| compound | symmetry | system | method | remark | CBM effective mass [m0] |
|---|---|---|---|---|---|
| HfWO$_5$ | C2/m, No. 12 | Cm order with 86% unlike pairs | GGA-PBEsol | doubtful | 0.47 |